Task: estimate the DFT-HSE06 result for Mg3CuO4 (Pm-3m).
Answer: computed Eg 0.0 eV

Task: estimate the DFT-PBEsol result for iron replacing ruthenium in Ge1 P1 Ru2 Sr1 (I4mm) (1-in-10 replacement).
Answer: density of states within about 0.4 eV of the Fermi energy 0.493 states/eV per atom